Computed values

When AgSnAsTe3 in P21/m is calculated with HSE06+SOC, the intrinsic thermopower at 300 K is -103 μV/K, the intrinsic thermopower at 600 K is -116 μV/K and the intrinsic thermopower at 900 K is -118 μV/K. We ran r²SCAN+rVV10 on KAg2IrCl6 in R-3 and found that its K root mean square displacement (1D RMSD) at 298 K is 0.187 Å, its Ag root mean square displacement (1D RMSD) at 298 K is 0.206 Å, its Ir root mean square displacement (1D RMSD) at 298 K is 0.133 Å and its Cl root mean square displacement (1D RMSD) at 298 K is 0.176 Å. When BaPt2O6 in P-31m is calculated with r2SCAN, the u_rms,∥c(Ba, 298 K) is 0.086 Å, the root mean square atomic displacement (Ba, ⊥ c, 298 K) is 0.109 Å, the u_rms,∥c(Pt, 298 K) is 0.094 Å, the root mean square atomic displacement (Pt, ⊥ c, 298 K) is 0.070 Å, the u_rms,∥c(O, 298 K) is 0.117 Å and the root mean square atomic displacement (O, ⊥ c, 298 K) is 0.101 Å. When Ti2NiRuSb2 in I-42d is calculated with r2SCAN, the largest thickness-shear coupling k² is 6.3 %, the maximum clamped-film piezoelectric constant e_31,f is 1.32 C/m² and the largest piezoelectric energy harvesting (PEH) figure of merit is 6.4 GPa. We ran r2SCAN on Gd2Mo3O12 in C2/c (300 K) and found that its lattice thermal conductivity κ_L in the a direction is 0.92 W/(m K), its lattice thermal conductivity along [010] is 1.1 W/(m K) and its c-axis phonon thermal conductivity k_ph is 0.93 W/(m K). We ran r2SCAN on ScGaO3 in P63/mmc and found that its Frohlich constant for electrons is 1.72, its electron-polaron binding energy E_b is 127 meV, its electron polaron effective mass is 0.55 m_0, its Fröhlich electron-phonon coupling parameter for holes is 2.97, its hole polaron binding energy is 223 meV and its hole polaron effective mass is 2.2 m_0. When KNaSmTaO5 in P4/nmm is calculated with r2SCAN, the maximum polar LO phonon wavenumber is 846 cm^-1. We ran r²SCAN+rVV10 on Cs6K3GaSb4 in P63/mmc (300 K) and found that its κ_lat is 0.50 W/(m K), its κ_L (isotopically pure) is 0.50 W/(m K), its lattice contribution to the thermal conductivity with 100 nm grains is 0.42 W/(m K), its lattice thermal diffusivity is 0.51 mm²/s, its isochoric heat capacity per unit volume is 0.97 MJ/(m³ K) and its heat-capacity-weighted phonon–phonon linewidth in per cent of frequency is 3.2. We ran r²SCAN+rVV10 on MgInGaTe4 in I-4 (600 K) and found that its median heat-carrier MFP is 33 nm, its median group velocity v_g of the heat carriers is 1.6 km s⁻¹ and its κ-weighted median phonon relaxation time is 19 ps. When wadsleyite (Mg2SiO4) (300 K) is calculated with r2SCAN, the a-axis lattice thermal conductivity of a single 100 nm grain is 14 W/(m K), the intragranular κ_lat along the b axis (grain size 100 nm) is 11 W/(m K) and the lattice thermal conductivity along the c axis within a single 100 nm grain is 9.5 W/(m K). We ran r2SCAN on HfTa2 in P63/mmc and found that its Eliashberg coupling constant λ is 1.12, its percentage of the electron-phonon coupling constant λ from the three lowest branches is 21 %, its T_c is 8.0 K, its anisotropic T_c is 8.5 K, its Tc (McMillan) is 7.9 K and its Allen–Dynes T_c is 8.4 K. When electrons as charge carriers in orthorhombic PdS2 is calculated with r²SCAN+SOC (remark: The undoped crystal's own electrons and holes change the coefficient by 10 μV/K or more up to 10¹⁹ per cm³ at 300 K, up to 10²⁰ at 600 K and up to 10²⁰ at 900 K, and the second set's often at heavier doping and lower temperature too. Those values hang on the gap, and on giving electrons and holes the same relaxation time. r2SCAN usually makes a gap too narrow. HSE06 gives these bands a gap of 0.86 eV), the S at carrier concentration 1e+18 cm⁻³ and T = 600 K is -35 μV/K, the S at carrier concentration 1e+19 cm⁻³ and T = 600 K is -54 μV/K, the S at carrier concentration 1e+20 cm⁻³ and T = 600 K is -172 μV/K and the S at carrier concentration 1e+21 cm⁻³ and T = 600 K is -117 μV/K. When electrons as charge carriers in Sb2Se3 in Fdd2 is calculated with r²SCAN+SOC (remark: The undoped crystal's own electrons and holes change the coefficient by 10 μV/K or more up to 10¹⁹ per cm³ at 600 K and up to 10²⁰ at 900 K, and the second set's often at heavier doping and lower temperature too. Those values hang on the gap, and on giving electrons and holes the same relaxation time. r2SCAN usually makes a gap too narrow. HSE06 gives these bands a gap of 0.39 eV), the largest ratio of power factor to scattering time at 300 K with a thermopower of at least 100 μV/K in magnitude is 4.4 ×10¹⁰ W/(m K² s) and the largest ratio of power factor to scattering time at 600 K with a thermopower of at least 100 μV/K in magnitude is 34 ×10¹⁰ W/(m K² s). When hole transport in ordered AgIn0.5Ga0.5O2 in P-3m1 is calculated with HSE06+SOC, the S at carrier concentration 1e+18 cm⁻³ and T = 600 K is 821 μV/K, the S at carrier concentration 1e+19 cm⁻³ and T = 600 K is 623 μV/K, the S at carrier concentration 1e+20 cm⁻³ and T = 600 K is 425 μV/K and the S at carrier concentration 1e+21 cm⁻³ and T = 600 K is 225 μV/K. We ran r²SCAN and r²SCAN+rVV10 on NbOBr2 in C2 (remark: signs depend on the cell's orientation) and found that its optical-phonon contribution to the Pockels tensor element r22 is -36.4 pm/V, its optical-phonon contribution to the Pockels tensor element r12 is -4.16 pm/V, its optical-phonon contribution to the Pockels tensor element r32 is -3.04 pm/V, its optical-phonon contribution to the Pockels tensor element r43 is -2.72 pm/V, its optical-phonon contribution to the Pockels tensor element r52 is -0.44 pm/V and its optical-phonon contribution to the Pockels tensor element r41 is 0.61 pm/V. When electrons as charge carriers in SrMg2CrN4 in Pmn21 is calculated with HSE06+SOC, the S at carrier concentration 1e+18 cm⁻³ and T = 600 K is -798 μV/K, the S at carrier concentration 1e+19 cm⁻³ and T = 600 K is -599 μV/K, the S at carrier concentration 1e+20 cm⁻³ and T = 600 K is -401 μV/K and the S at carrier concentration 1e+21 cm⁻³ and T = 600 K is -207 μV/K. When RbCu2TaSe4 in Ama2 is calculated with r²SCAN+rVV10 and r²SCAN, the band center of the strongest IR absorption is 290 cm^-1, the intensity of the strongest IR band is 79.0 km/mol, the total IR intensity is 394 km/mol and the maximum polar LO phonon wavenumber is 297 cm^-1. When InVF3 in Pm-3m is calculated with r²SCAN+U and HSE06, the electronic part of the relative permittivity (ε_el) is 3.55, the RI is 1.88, the birefringence Δn is 0.000, the R (below E_g) is 0.094, the electronic polarizability volume is 8.05 Å³ per formula unit and the maximum polar LO phonon wavenumber is 499 cm^-1. When ThAg2P2 in P-3m1 (300 K) is calculated with r2SCAN, the median heat-carrier MFP is 22 nm, the median group velocity v_g of the heat carriers is 1.9 km s⁻¹ and the κ-weighted median phonon relaxation time is 11 ps. We ran r²SCAN+U on Y2Cr2O7 in I41/a and found that its u_rms,∥c(Y, 298 K) is 0.095 Å, its root mean square atomic displacement (Y, ⊥ c, 298 K) is 0.097 Å, its u_rms,∥c(Cr, 298 K) is 0.065 Å, its root mean square atomic displacement (Cr, ⊥ c, 298 K) is 0.065 Å, its u_rms,∥c(O, 298 K) is 0.074 Å and its root mean square atomic displacement (O, ⊥ c, 298 K) is 0.076 Å. We ran HSE06+SOC on electrons as charge carriers in BaSnV2O8 in C2/m and found that its S at carrier concentration 1e+18 cm⁻³ and T = 600 K is -768 μV/K, its S at carrier concentration 1e+19 cm⁻³ and T = 600 K is -569 μV/K, its S at carrier concentration 1e+20 cm⁻³ and T = 600 K is -371 μV/K and its S at carrier concentration 1e+21 cm⁻³ and T = 600 K is -170 μV/K. When LaSe2 in P21/c is calculated with r²SCAN+rVV10, the max. phonon frequency is 206 cm^-1, the mean phonon frequency is 125 cm^-1, the first-moment Debye temperature is 240 K, the largest phonon band gap is 0 cm^-1, the zero-point energy (ZPE) is 23.3 meV per atom and the c_v at 298 K is 0.244 J g⁻¹ K⁻¹. When Ca7CuPt2O12 in C2 is calculated with r²SCAN and HSE06 (remark: signs depend on the cell's orientation), the piezoelectric coefficient d34 is -3.3 pC/N and the piezoelectric coefficient d36 is -0.7 pC/N. We ran HSE06 on the 3d5/2 core orbital of zirconium in orthorhombic Zr3N4 and found that its core-level binding energy referenced to the VBM is 178.39 eV. We ran r²SCAN+SOC on RuGa3 in P42/mnm (remark: The undoped crystal's own electrons and holes change the coefficient by 10 μV/K or more up to 10¹⁸ per cm³ at 600 K and up to 10¹⁹ at 900 K, and the second set's often at heavier doping and lower temperature too. Those values hang on the gap, and on giving electrons and holes the same relaxation time. HSE06 gives these bands a gap of 0.80 eV) and found that its a-axis Seebeck coefficient α_a (undoped, T = 300 K) is 441 μV/K, its a-axis Seebeck coefficient α_a (undoped, T = 600 K) is 292 μV/K, its a-axis Seebeck coefficient α_a (undoped, T = 900 K) is 229 μV/K, its intrinsic Seebeck coefficient along the c axis at 300 K is 454 μV/K, its intrinsic Seebeck coefficient along the c axis at 600 K is 335 μV/K and its intrinsic Seebeck coefficient along the c axis at 900 K is 246 μV/K. We ran r2SCAN on niocalite (Ca7NbSi4O17F) and found that its maximum polar LO phonon wavenumber is 1075 cm^-1. We ran r²SCAN+U on double perovskite La2CoTiO6 (600 K) and found that its κ_lat is 2.2 W/(m K), its κ_L (isotopically pure) is 2.2 W/(m K), its lattice contribution to the thermal conductivity with 100 nm grains is 1.8 W/(m K), its lattice thermal diffusivity is 0.69 mm²/s, its isochoric heat capacity per unit volume is 3.16 MJ/(m³ K) and its heat-capacity-weighted phonon–phonon linewidth in per cent of frequency is 6.8. When BaSi2O5 in Pnma (600 K) is calculated with r2SCAN, the κ_lat is 1.6 W/(m K), the κ_L (isotopically pure) is 1.6 W/(m K), the lattice contribution to the thermal conductivity with 100 nm grains is 1.5 W/(m K), the lattice thermal diffusivity is 0.66 mm²/s, the isochoric heat capacity per unit volume is 2.38 MJ/(m³ K) and the heat-capacity-weighted phonon–phonon linewidth in per cent of frequency is 6.0. We ran HSE06+SOC on electrons as charge carriers in CsC2N5 in C2/c and found that its max. power factor/τ (T = 300 K) is 8.0 ×10¹⁰ W/(m K² s), its max. power factor/τ (T = 600 K) is 10 ×10¹⁰ W/(m K² s) and its max. power factor/τ (T = 900 K) is 12 ×10¹⁰ W/(m K² s). When Ga2TeS2 in Cc (600 K) is calculated with r²SCAN+rVV10, the median heat-carrier MFP is 40 nm, the median group velocity v_g of the heat carriers is 2.0 km s⁻¹ and the κ-weighted median phonon relaxation time is 18 ps. When RhNbO4 in I41md (300 K) is calculated with r2SCAN, the a-axis lattice thermal conductivity of a single 100 nm grain is 7.2 W/(m K), the intragranular κ_lat along the b axis (grain size 100 nm) is 7.2 W/(m K) and the lattice thermal conductivity along the c axis within a single 100 nm grain is 6.7 W/(m K). When CaFe2P2 in I4/mmm is calculated with r2SCAN, the Ca root mean square displacement (1D RMSD) at 0 K is 0.054 Å, the Fe root mean square displacement (1D RMSD) at 0 K is 0.042 Å and the P root mean square displacement (1D RMSD) at 0 K is 0.049 Å.